r²SCAN+rVV10 run on free-standing ZrO₂ slab (parent phase: monoclinic P21/c, orientation: (1̄11), cation layers: 6), unpassivated, 44 Å² cell containing 2 Ga_Zr and 1 oxygen vacancy, dopants in the first cation layer at the surface (remark: this method missed its lab check) finished: E_seg(Ga) vs. slab center, negative means segregation is favored = -0.745 eV per Ga